DFT results

PET-MAD-S 1.6 (machine-learned potential) predicts that Al2GaB2N5 [Imm2, No. 44] has a bulk modulus K of 253 GPa.
AFQMC predicts that magnesium methanide [Fm-3m, No. 225] has a bulk modulus K of 96 GPa. Experiment gives it a bulk modulus of 87 GPa (cubic).
MACE-MPA-0 (machine-learned potential) predicts that Ir3CoNb4 [Pm, No. 6] has a bulk modulus K of 227 GPa.
DFT (PBEsol) gives ZnRu2Cr [P4/mmm, No. 123] a bulk modulus K of 246 GPa.
DFT (PBEsol) gives ScLuGe2 [Pm, No. 6] a bulk modulus K of 95 GPa.
PET-MAD-S 1.6 (machine-learned potential) predicts that Al8As3PSb4 [R-3m, No. 166] has a bulk modulus K of 75 GPa.
DFT (r2SCAN) predicts that Ga2Si2O7 [C2/m, No. 12] has a bulk modulus K of 191 GPa.
PET-MAD-S 1.6 (machine-learned potential) gives Ti3PN [Cmcm] a bulk modulus K of 166 GPa.